Computed values

amorphous InGaZnO4 of low density (4.75 g/cm³), O atom (bonded to 2 In and 2 Zn; 3.32 Å from the defect) at an O vacancy (charge +2; the missing O was bonded to 3 In and 1 Ga; nearest metals In at 2.0 Å, In at 2.2 Å, Ga at 2.4 Å, In at 2.8 Å and Zn at 3.6 Å)
functional: DFT (r2SCAN)
remark: not checked against measurements; a learned potential made the glass; includes a lasting rearrangement of the glass; without the cell's charged background, about 0.2 eV higher per unit of positive charge; with the core hole its sign may differ
initial-state O 1s core-level shift (CLS) from the mean O binding energy in the defect-free film: 0.43 eV
initial-state contribution to the O 1s binding energy shift, referenced to the same atom with no defect present: 0.25 eV

amorphous In-Ga-Zn-O (In:Ga:Zn = 1:3:2), O atom (bonded to 1 In, 1 Ga and 2 Zn; 3.79 Å from the defect) at interstitial H (charge +1; as a hydroxyl; nearest metals Ga at 2.4 Å, Ga at 2.5 Å, Ga at 2.5 Å, Zn at 2.6 Å and In at 3.1 Å)
functional: DFT (r2SCAN)
remark: not checked against measurements; a learned potential made the glass; without the cell's charged background, about 0.2 eV higher per unit of positive charge; with the core hole its sign may differ
initial-state O 1s core-level shift (CLS) from the mean O binding energy in the defect-free film: 0.04 eV
initial-state contribution to the O 1s binding energy shift, referenced to the same atom with no defect present: 0.09 eV

amorphous In-Ga mixed oxide with a molar In-to-Ga ratio of 2:1, O atom (bonded to 3 In and 1 Ga; 3.68 Å from the defect) at interstitial H (charge -1; as a hydroxyl; nearest metals Ga at 2.4 Å, In at 2.5 Å, In at 2.7 Å, In at 2.9 Å and In at 3.0 Å)
functional: DFT (r2SCAN)
remark: not checked against measurements; a learned potential made the glass; the structure isn't a minimum in HSE06; it may ionize in a larger cell; metals trap two of the electrons, and in HSE06 such forms are almost never as stable as charge +1; without the cell's charged background, about 0.2 eV higher per unit of positive charge; with the core hole its sign may differ
initial-state O 1s core-level shift (CLS) from the mean O binding energy in the defect-free film: -0.20 eV
initial-state contribution to the O 1s binding energy shift, referenced to the same atom with no defect present: -0.16 eV

amorphous In-Ga-Zn oxide (In:Ga:Zn = 2:1:3), O atom (bonded to 2 In, 1 Ga and 1 Zn; 3.83 Å from the defect) at interstitial H (charge -1; as a hydroxyl; nearest metals Ga at 2.3 Å, In at 2.7 Å, Zn at 2.7 Å, In at 2.9 Å and In at 3.0 Å)
functional: DFT (r2SCAN)
remark: not checked against measurements; a learned potential made the glass; the structure isn't a minimum in HSE06; it may ionize in a larger cell; metals trap two of the electrons, and in HSE06 such forms are almost never as stable as charge +1; without the cell's charged background, about 0.2 eV higher per unit of positive charge; with the core hole its sign may differ
initial-state O 1s core-level shift (CLS) from the mean O binding energy in the defect-free film: 0.17 eV
initial-state contribution to the O 1s binding energy shift, referenced to the same atom with no defect present: 0.10 eV

amorphous In-Ga-Zn oxide (In:Ga:Zn = 3:2:1), O atom (bonded to 1 In, 1 Ga and 1 Zn; 3.86 Å from the defect) at interstitial H (charge -1; as a hydroxyl; nearest metals Ga at 2.3 Å, Ga at 2.6 Å, Zn at 2.6 Å, Ga at 2.7 Å and In at 2.9 Å)
functional: DFT (r2SCAN)
remark: not checked against measurements; a learned potential made the glass; it may ionize in a larger cell; metals trap two of the electrons, and in HSE06 such forms are almost never as stable as charge +1; without the cell's charged background, about 0.2 eV higher per unit of positive charge; with the core hole its sign may differ
initial-state O 1s core-level shift (CLS) from the mean O binding energy in the defect-free film: -0.06 eV
initial-state contribution to the O 1s binding energy shift, referenced to the same atom with no defect present: 0.14 eV

amorphous In-Ga-Zn-O (In:Ga:Zn = 1:4:1), O atom (bonded to 1 In, 1 Ga and 1 Zn; 3.33 Å from the defect) at interstitial H (charge -1; as H on metal; nearest metals In at 1.9 Å, Ga at 1.9 Å, Zn at 2.6 Å, Ga at 2.8 Å and Zn at 3.1 Å)
functional: DFT (r2SCAN)
remark: not checked against measurements; a learned potential made the glass; usually not the lowest form at this charge; includes a lasting rearrangement of the glass; without the cell's charged background, about 0.2 eV higher per unit of positive charge; with the core hole its sign may differ
initial-state O 1s core-level shift (CLS) from the mean O binding energy in the defect-free film: -0.29 eV
initial-state contribution to the O 1s binding energy shift, referenced to the same atom with no defect present: 0.05 eV

amorphous Ga-Zn mixed oxide with a molar Ga-to-Zn ratio of 1:1, O atom (bonded to 4 Zn; 1.65 Å from the defect) at interstitial H (charge +1; as a hydroxyl; nearest metals Ga at 2.4 Å, Zn at 2.6 Å, Zn at 2.6 Å, Ga at 2.6 Å and Zn at 2.7 Å)
functional: DFT (r2SCAN)
remark: not checked against measurements; a learned potential made the glass; without the cell's charged background, about 0.2 eV higher per unit of positive charge; with the core hole its sign may differ
initial-state O 1s core-level shift (CLS) from the mean O binding energy in the defect-free film: 0.05 eV
initial-state contribution to the O 1s binding energy shift, referenced to the same atom with no defect present: 0.34 eV

amorphous In-Zn mixed oxide with a molar In-to-Zn ratio of 1:2, O atom (bonded to 1 In and 3 Zn; 3.14 Å from the defect) at an O vacancy holding one H (charge +1; as H on metal; the missing O was bonded to 4 Zn; nearest metals Zn at 1.9 Å, Zn at 1.9 Å, Zn at 2.4 Å, Zn at 3.1 Å and Zn at 3.2 Å)
functional: DFT (r2SCAN)
remark: not checked against measurements; a learned potential made the glass; without the cell's charged background, about 0.2 eV higher per unit of positive charge; with the core hole its sign may differ
initial-state O 1s core-level shift (CLS) from the mean O binding energy in the defect-free film: 0.23 eV
initial-state contribution to the O 1s binding energy shift, referenced to the same atom with no defect present: -0.11 eV

amorphous In-Zn mixed oxide with a molar In-to-Zn ratio of 1:5, O atom (bonded to 2 In and 2 Zn; 3.80 Å from the defect) at interstitial H (charge -1; as a hydroxyl; nearest metals Zn at 2.4 Å, Zn at 2.4 Å, Zn at 2.7 Å, Zn at 2.7 Å and Zn at 3.0 Å)
functional: DFT (r2SCAN)
remark: not checked against measurements; a learned potential made the glass; it may ionize in a larger cell; metals trap two of the electrons, and in HSE06 such forms are almost never as stable as charge +1; includes a lasting rearrangement of the glass; without the cell's charged background, about 0.2 eV higher per unit of positive charge; with the core hole its sign may differ
initial-state O 1s core-level shift (CLS) from the mean O binding energy in the defect-free film: 0.38 eV
initial-state contribution to the O 1s binding energy shift, referenced to the same atom with no defect present: 0.09 eV

amorphous Ga-Zn mixed oxide with a molar Ga-to-Zn ratio of 2:1, O atom (bonded to 2 Ga and 1 Zn; 3.49 Å from the defect) at interstitial H (charge -1; as a hydroxyl; nearest metals Ga at 2.5 Å, Zn at 2.5 Å, Zn at 2.5 Å, Ga at 3.0 Å and Ga at 3.0 Å)
functional: DFT (r2SCAN)
remark: not checked against measurements; a learned potential made the glass; metals trap two of the electrons; includes a lasting rearrangement of the glass; without the cell's charged background, about 0.2 eV higher per unit of positive charge; with the core hole its sign may differ
initial-state O 1s core-level shift (CLS) from the mean O binding energy in the defect-free film: -0.03 eV
initial-state contribution to the O 1s binding energy shift, referenced to the same atom with no defect present: -0.26 eV

amorphous In-Zn mixed oxide with a molar In-to-Zn ratio of 2:1, O atom (bonded to 2 In and 1 Zn; 2.69 Å from the defect) at an O vacancy holding two H (charge 0; as two H on metals; the missing O was bonded to 1 In and 2 Zn; nearest metals Zn at 2.0 Å, In at 2.1 Å, Zn at 2.3 Å, In at 3.4 Å and In at 3.4 Å)
functional: DFT (r2SCAN)
remark: not checked against measurements; a learned potential made the glass; with the core hole its sign may differ
initial-state O 1s core-level shift (CLS) from the mean O binding energy in the defect-free film: -0.51 eV
initial-state contribution to the O 1s binding energy shift, referenced to the same atom with no defect present: -0.12 eV

amorphous Ga-Zn mixed oxide with a molar Ga-to-Zn ratio of 5:1, O atom (bonded to 3 Ga; 2.66 Å from the defect) (the higher in shift of 2 such) at an O vacancy holding two H (charge 0; as two H on metals; the missing O was bonded to 3 Ga; nearest metals Ga at 1.7 Å, Ga at 1.9 Å, Ga at 2.3 Å, Ga at 3.3 Å and Ga at 3.4 Å)
functional: DFT (r2SCAN)
remark: not checked against measurements; a learned potential made the glass; with the core hole its sign may differ
initial-state O 1s core-level shift (CLS) from the mean O binding energy in the defect-free film: 0.31 eV
initial-state contribution to the O 1s binding energy shift, referenced to the same atom with no defect present: -0.21 eV

amorphous In-Ga mixed oxide with a molar In-to-Ga ratio of 1:5, O atom (bonded to 3 Ga; to 1 In and 2 Ga without the defect; 2.49 Å from the defect) at an O vacancy with two H 3.9 and 4.1 Å away (charge 0; as two H on metals; the missing O was bonded to 3 Ga; the metals nearest to the vacant site are Ga at 2.1 Å, Ga at 2.1 Å, Ga at 2.8 Å, Ga at 2.9 Å and Ga at 2.9 Å)
functional: DFT (r2SCAN)
remark: not checked against measurements; a learned potential made the glass; includes a lasting rearrangement of the glass; with the core hole its sign may differ
initial-state O 1s core-level shift (CLS) from the mean O binding energy in the defect-free film: 0.62 eV
initial-state contribution to the O 1s binding energy shift, referenced to the same atom with no defect present: 0.37 eV

amorphous In-Zn mixed oxide with a molar In-to-Zn ratio of 1:1, O atom (bonded to 3 In; to 4 In without the defect; 3.28 Å from the defect) at an O vacancy (charge +2; the missing O was bonded to 4 In; nearest metals In at 2.3 Å, In at 2.5 Å, In at 2.7 Å, In at 2.8 Å and Zn at 3.1 Å)
functional: DFT (r2SCAN)
remark: not checked against measurements; a learned potential made the glass; includes a lasting rearrangement of the glass; without the cell's charged background, about 0.2 eV higher per unit of positive charge; with the core hole its sign may differ
initial-state O 1s core-level shift (CLS) from the mean O binding energy in the defect-free film: -0.32 eV
initial-state contribution to the O 1s binding energy shift, referenced to the same atom with no defect present: 0.11 eV

amorphous In-Ga-Zn oxide (In:Ga:Zn = 1:1:4), O atom (bonded to 2 In and 2 Zn; 1.67 Å from the defect) at interstitial H (charge +1; as a hydroxyl; nearest metals Zn at 2.4 Å, Zn at 2.4 Å, Zn at 2.4 Å, Zn at 2.6 Å and In at 2.7 Å)
functional: DFT (r2SCAN)
remark: not checked against measurements; a learned potential made the glass; includes a lasting rearrangement of the glass; without the cell's charged background, about 0.2 eV higher per unit of positive charge; with the core hole its sign may differ
initial-state O 1s core-level shift (CLS) from the mean O binding energy in the defect-free film: -0.47 eV
initial-state contribution to the O 1s binding energy shift, referenced to the same atom with no defect present: 0.18 eV

amorphous In-Ga-Zn-O (In:Ga:Zn = 1:3:6), O atom (bonded to 2 In and 2 Zn; 3.87 Å from the defect) at an O vacancy (charge +2; the missing O was bonded to 3 In and 1 Zn; nearest metals Zn at 2.4 Å, In at 2.4 Å, In at 2.5 Å, In at 2.7 Å and In at 2.9 Å)
functional: DFT (r2SCAN)
remark: not checked against measurements; a learned potential made the glass; includes a lasting rearrangement of the glass; without the cell's charged background, about 0.2 eV higher per unit of positive charge; with the core hole its sign may differ
initial-state O 1s core-level shift (CLS) from the mean O binding energy in the defect-free film: 0.61 eV
initial-state contribution to the O 1s binding energy shift, referenced to the same atom with no defect present: 0.27 eV

amorphous In-Zn mixed oxide with a molar In-to-Zn ratio of 5:1, O atom (bonded to 3 In and 1 Zn; to 4 In without the defect; 2.57 Å from the defect) at interstitial H (charge -1; as H on metal; nearest metals In at 1.8 Å, In at 2.3 Å, In at 2.5 Å, In at 3.1 Å and In at 3.1 Å)
functional: DFT (r2SCAN)
remark: not checked against measurements; a learned potential made the glass; usually not the lowest form at this charge; includes a lasting rearrangement of the glass; without the cell's charged background, about 0.2 eV higher per unit of positive charge; with the core hole its sign may differ
initial-state O 1s core-level shift (CLS) from the mean O binding energy in the defect-free film: -0.18 eV
initial-state contribution to the O 1s binding energy shift, referenced to the same atom with no defect present: -0.27 eV

amorphous In-Ga-Zn oxide (In:Ga:Zn = 1:2:1), O atom (bonded to 2 Ga and 1 Zn; to 1 In, 2 Ga and 1 Zn without the defect; 2.85 Å from the defect) at interstitial H (charge +1; as a hydroxyl; nearest metals Ga at 2.3 Å, Ga at 2.4 Å, In at 2.8 Å, Ga at 2.9 Å and In at 3.0 Å)
functional: DFT (r2SCAN)
remark: not checked against measurements; a learned potential made the glass; includes a lasting rearrangement of the glass; without the cell's charged background, about 0.2 eV higher per unit of positive charge; with the core hole its sign may differ
initial-state O 1s core-level shift (CLS) from the mean O binding energy in the defect-free film: 0.11 eV
initial-state contribution to the O 1s binding energy shift, referenced to the same atom with no defect present: -0.03 eV

amorphous In-Ga-Zn-O (In:Ga:Zn = 2:1:1), O atom (bonded to 1 In, 1 Ga and 1 Zn; 3.01 Å from the defect) at an O vacancy with one H 3.1 Å away (charge -1; as H on metal; the missing O was bonded to 1 Ga and 2 Zn; the metals nearest to the vacant site are Zn at 1.6 Å, Ga at 1.6 Å, Zn at 2.2 Å, Zn at 2.6 Å and In at 3.3 Å)
functional: DFT (r2SCAN)
remark: not checked against measurements; a learned potential made the glass; the structure isn't a minimum in HSE06; it may ionize in a larger cell; metals trap two of the electrons, and in HSE06 such forms are almost never as stable as charge +1; without the cell's charged background, about 0.2 eV higher per unit of positive charge; with the core hole its sign may differ
initial-state O 1s core-level shift (CLS) from the mean O binding energy in the defect-free film: -0.32 eV
initial-state contribution to the O 1s binding energy shift, referenced to the same atom with no defect present: -0.05 eV

amorphous Ga-Zn mixed oxide with a molar Ga-to-Zn ratio of 1:5, O atom (bonded to 4 Zn; 3.04 Å from the defect) at interstitial H (charge -1; as H on metal; nearest metals Zn at 1.7 Å, Zn at 1.7 Å, Ga at 2.9 Å, Zn at 3.2 Å and Zn at 3.2 Å)
functional: DFT (r2SCAN)
remark: not checked against measurements; a learned potential made the glass; usually not the lowest form at this charge; without the cell's charged background, about 0.2 eV higher per unit of positive charge; with the core hole its sign may differ
initial-state O 1s core-level shift (CLS) from the mean O binding energy in the defect-free film: -0.05 eV
initial-state contribution to the O 1s binding energy shift, referenced to the same atom with no defect present: -0.18 eV

amorphous In-Ga-Zn-O (In:Ga:Zn = 3:1:1), O atom (bonded to 1 In and 1 Ga; 2.41 Å from the defect) at interstitial H (charge +1; as a hydroxyl; nearest metals In at 2.5 Å, Ga at 2.6 Å, In at 2.7 Å, In at 2.7 Å and In at 2.7 Å)
functional: DFT (r2SCAN)
remark: not checked against measurements; a learned potential made the glass; without the cell's charged background, about 0.2 eV higher per unit of positive charge; with the core hole its sign may differ
initial-state O 1s core-level shift (CLS) from the mean O binding energy in the defect-free film: -0.60 eV
initial-state contribution to the O 1s binding energy shift, referenced to the same atom with no defect present: 0.17 eV

amorphous In-Ga mixed oxide with a molar In-to-Ga ratio of 3:1, O atom (bonded to 4 In; 2.80 Å from the defect) at an O vacancy holding one H (charge +1; as H on metal; the missing O was bonded to 3 In and 1 Ga; nearest metals In at 2.1 Å, Ga at 2.2 Å, In at 2.2 Å, In at 2.5 Å and In at 3.4 Å)
functional: DFT (r2SCAN)
remark: not checked against measurements; a learned potential made the glass; without the cell's charged background, about 0.2 eV higher per unit of positive charge; with the core hole its sign may differ
initial-state O 1s core-level shift (CLS) from the mean O binding energy in the defect-free film: 0.00 eV
initial-state contribution to the O 1s binding energy shift, referenced to the same atom with no defect present: 0.30 eV

amorphous In-Ga-Zn-O (In:Ga:Zn = 2:1:2), O atom (bonded to 1 In, 1 Ga and 2 Zn; 2.72 Å from the defect) at interstitial H (charge -1; as H on metal; nearest metals Zn at 1.7 Å, Ga at 2.0 Å, Zn at 2.0 Å, Ga at 3.1 Å and Zn at 3.2 Å)
functional: DFT (r2SCAN)
remark: not checked against measurements; a learned potential made the glass; usually not the lowest form at this charge; without the cell's charged background, about 0.2 eV higher per unit of positive charge; with the core hole its sign may differ
initial-state O 1s core-level shift (CLS) from the mean O binding energy in the defect-free film: 0.43 eV
initial-state contribution to the O 1s binding energy shift, referenced to the same atom with no defect present: 0.05 eV

amorphous In-Ga-Zn-O (In:Ga:Zn = 5:1:3), O atom (bonded to 4 In; 2.60 Å from the defect) at interstitial H (charge -1; as H on metal; nearest metals Zn at 1.7 Å, In at 1.9 Å, Zn at 2.6 Å, In at 3.2 Å and In at 3.3 Å)
functional: DFT (r2SCAN)
remark: not checked against measurements; a learned potential made the glass; usually not the lowest form at this charge; includes a lasting rearrangement of the glass; without the cell's charged background, about 0.2 eV higher per unit of positive charge; with the core hole its sign may differ
initial-state O 1s core-level shift (CLS) from the mean O binding energy in the defect-free film: 0.05 eV
initial-state contribution to the O 1s binding energy shift, referenced to the same atom with no defect present: -0.09 eV

amorphous In-Ga mixed oxide with a molar In-to-Ga ratio of 1:2, O atom (bonded to 1 In and 2 Ga; to 2 In and 1 Ga without the defect; 2.67 Å from the defect) at interstitial H (charge -1; as H on metal; nearest metals Ga at 1.8 Å, In at 2.1 Å, In at 2.4 Å, In at 3.3 Å and Ga at 3.5 Å)
functional: DFT (r2SCAN)
remark: not checked against measurements; a learned potential made the glass; usually not the lowest form at this charge; includes a lasting rearrangement of the glass; without the cell's charged background, about 0.2 eV higher per unit of positive charge; with the core hole its sign may differ
initial-state O 1s core-level shift (CLS) from the mean O binding energy in the defect-free film: -0.41 eV
initial-state contribution to the O 1s binding energy shift, referenced to the same atom with no defect present: 0.10 eV

amorphous In-Ga-Zn oxide (In:Ga:Zn = 3:1:2), O atom (bonded to 1 In and 2 Ga; 4.00 Å from the defect) at an O vacancy (charge 0; the missing O was bonded to 3 In; nearest metals In at 1.9 Å, In at 1.9 Å, In at 2.3 Å, Zn at 3.5 Å and Zn at 3.5 Å)
functional: DFT (r2SCAN)
remark: not checked against measurements; a learned potential made the glass; with the core hole its sign may differ
initial-state O 1s core-level shift (CLS) from the mean O binding energy in the defect-free film: 0.70 eV
initial-state contribution to the O 1s binding energy shift, referenced to the same atom with no defect present: -0.04 eV

amorphous In-Ga oxide (In:Ga = 1:1), O atom (bonded to 1 In and 2 Ga; 2.53 Å from the defect) at an O vacancy holding one H (charge -1; as H on metal; the missing O was bonded to 3 In and 1 Ga; nearest metals In at 1.6 Å, Ga at 1.7 Å, In at 2.4 Å, In at 2.4 Å and Ga at 3.6 Å)
functional: DFT (r2SCAN)
remark: not checked against measurements; a learned potential made the glass; metals trap two of the electrons, and in HSE06 such forms are almost never as stable as charge +1; without the cell's charged background, about 0.2 eV higher per unit of positive charge; with the core hole its sign may differ
initial-state O 1s core-level shift (CLS) from the mean O binding energy in the defect-free film: 0.50 eV
initial-state contribution to the O 1s binding energy shift, referenced to the same atom with no defect present: 0.06 eV

amorphous Ga-Zn mixed oxide with a molar Ga-to-Zn ratio of 1:2, O atom (bonded to 1 Ga and 2 Zn; 2.95 Å from the defect) at an O vacancy (charge 0; the missing O was bonded to 1 Ga and 2 Zn; nearest metals Zn at 1.6 Å, Zn at 1.6 Å, Ga at 1.6 Å, Zn at 3.3 Å and Zn at 3.4 Å)
functional: DFT (r2SCAN)
remark: not checked against measurements; a learned potential made the glass; with the core hole its sign may differ
initial-state O 1s core-level shift (CLS) from the mean O binding energy in the defect-free film: -0.71 eV
initial-state contribution to the O 1s binding energy shift, referenced to the same atom with no defect present: -0.22 eV

amorphous Ga2O3, O atom (of a hydroxyl; neighbours Ga at 1.89 Å (which has 4 O), Ga at 1.92 Å (4 O); H at 0.973 Å; 0.97 Å from the defect) at interstitial H (charge +1; as a hydroxyl; nearest metals Ga at 2.4 Å, Ga at 2.5 Å, Ga at 2.7 Å, Ga at 3.0 Å and Ga at 3.5 Å)
functional: DFT (r2SCAN)
remark: not checked against measurements; a learned potential made the glass; includes a lasting rearrangement of the glass; without the cell's charged background, about 0.2 eV higher per unit of positive charge; with the core hole its sign may differ
initial-state O 1s core-level shift (CLS) from the mean O binding energy in the defect-free film: 0.89 eV
initial-state contribution to the O 1s binding energy shift, referenced to the same atom with no defect present: 0.92 eV